Calculated properties

- interstitial F in a-InGaZnO4 at a reduced density of 5.53 g/cm³, charge -1, as a fluoride ion, with F bonded to In at 2.20 Å, In at 2.20 Å, Zn at 2.30 Å: r2SCAN (remark: a learned potential made the glass) highest harmonic frequency from a partial Hessian of the defect atoms only 348 cm-1, net Bader charge of that fluorine atom -0.80 e
- interstitial Cl in amorphous In-Ga-Zn-O with an In:Ga:Zn atomic ratio of 1:4:1, charge -1, as a chloride ion, with Cl bonded to Zn at 2.33 Å, In at 2.71 Å: r2SCAN (remark: a learned potential made the glass) highest harmonic frequency from a partial Hessian of the defect atoms only 267 cm-1, net Bader charge of that chlorine atom -0.67 e
- amorphous indium zinc oxide (1:3 In:Zn) with one O replaced by F, charge -1, as a fluoride ion, with two electrons trapped near it, with F bonded to Zn at 2.11 Å, Zn at 2.13 Å, Zn at 2.20 Å, In at 2.31 Å: r2SCAN (remark: a learned potential made the glass; in a larger cell the conduction band may take its electrons) highest harmonic frequency from a partial Hessian of the defect atoms only 309 cm-1, net Bader charge of that fluorine atom -0.81 e
- F on O's site in amorphous In-Ga oxide (In:Ga = 1:1), charge +1, as a fluoride ion, with F bonded to Ga at 1.87 Å, In at 2.14 Å: r2SCAN (remark: a learned potential made the glass) highest harmonic frequency from a partial Hessian of the defect atoms only 498 cm-1, net Bader charge of that fluorine atom -0.79 e
- amorphous indium gallium oxide (1:5 In:Ga) with one O replaced by Cl, charge -1, as a chloride ion, with two electrons trapped near it, with Cl bonded to Ga at 2.41 Å, Ga at 2.46 Å, In at 2.59 Å: r2SCAN (remark: a learned potential made the glass) highest harmonic frequency from a partial Hessian of the defect atoms only 260 cm-1, net Bader charge of that chlorine atom -0.64 e
- interstitial oxygen in amorphous gallium zinc oxide (Ga:Zn = 2:1), charge -2, as an oxide ion, with O bonded to Ga at 1.81 Å, Ga at 1.92 Å, Ga at 2.00 Å: r2SCAN (remark: a learned potential made the glass) highest harmonic frequency from a partial Hessian of the defect atoms only 718 cm-1, net Bader charge of that oxygen atom -1.34 e
- N_O in amorphous In-Ga-Zn-O (In:Ga:Zn = 10:1:1), charge -1, as a nitride ion, with N bonded to In at 2.08 Å, In at 2.14 Å, In at 2.18 Å, In at 2.26 Å: r2SCAN (remark: a learned potential made the glass) highest harmonic frequency from a partial Hessian of the defect atoms only 624 cm-1, net Bader charge of that nitrogen atom -1.46 e
- Cl_O in amorphous In-Ga-Zn-O (In:Ga:Zn = 2:1:1), charge +1, as a chloride ion, with Cl bonded to In at 2.53 Å, In at 2.57 Å, In at 2.88 Å: r2SCAN (remark: a learned potential made the glass) highest harmonic frequency from a partial Hessian of the defect atoms only 255 cm-1, net Bader charge of that chlorine atom -0.63 e
- interstitial oxygen in amorphous indium gallium oxide (In:Ga = 3:1), charge -2, as an oxide ion, with O bonded to In at 2.04 Å, In at 2.07 Å, In at 2.15 Å: r2SCAN (remark: a learned potential made the glass) highest harmonic frequency from a partial Hessian of the defect atoms only 597 cm-1, net Bader charge of that oxygen atom -1.29 e
- interstitial F in amorphous In-Ga-Zn oxide (In:Ga:Zn = 2:1:3), charge -1, as a fluoride ion, with F bonded to Ga at 2.00 Å, Zn at 2.05 Å, In at 2.37 Å: r2SCAN (remark: a learned potential made the glass) highest harmonic frequency from a partial Hessian of the defect atoms only 433 cm-1, net Bader charge of that fluorine atom -0.81 e
- nitrogen substituting for oxygen in amorphous In2O3, charge -1, as a nitride ion, with N bonded to In at 2.08 Å, In at 2.09 Å, In at 2.15 Å: r2SCAN (remark: a learned potential made the glass; in a larger cell the conduction band may take its electrons) highest harmonic frequency from a partial Hessian of the defect atoms only 638 cm-1, net Bader charge of that nitrogen atom -1.41 e
- interstitial F in amorphous In-Ga-Zn-O with an In:Ga:Zn atomic ratio of 1:3:2, defect charge -1, fluoride anion with Ga–F and Zn–F bonds of 1.87 and 2.27 Å, respectively: r2SCAN (remark: a learned potential made the glass) highest harmonic frequency from a partial Hessian of the defect atoms only 442 cm-1, net Bader charge of that fluorine atom -0.79 e